L12 PtCo₃(111) surface / r2SCAN meta-GGA / work function: 5.01 eV
TcOsSb4 (P2/m), (10-1) surface / r2SCAN meta-GGA / work function: 4.45 eV
Pt₄PdMn₅(312) surface (P4/m) / r2SCAN meta-GGA / work function: 4.33 eV
WVB₂(110) surface (I4₁md) / r2SCAN meta-GGA / work function: 4.68 eV
palladosilicide (Pd₂Si), (303̄2)-oriented surface / r2SCAN meta-GGA / work function: 4.73 eV; vs measured: Pd2Si (P-62m): work function = 5.1 eV
NiCa₂Si₃(010) surface (Fmmm), NM calculation / r2SCAN meta-GGA / work function: 1.93 eV
Cr₃TeSe₂(011̄8) surface (R3̄m) / r²SCAN+rVV10 / work function: 4.23 eV
CrSe(001) surface (P4/nmm) / r²SCAN+rVV10 / work function: 4.78 eV
FeNbGe(101) surface (Pnma) / r2SCAN meta-GGA / work function: 4.20 eV
InTi₂N MAX phase(101̄2) surface / r2SCAN meta-GGA / work function: 3.53 eV
Ir2WO6 (P2/c), (032) surface / r2SCAN meta-GGA / work function: 5.02 eV
TcAl2 (I4/mmm), (001) surface / r2SCAN meta-GGA / work function: 3.53 eV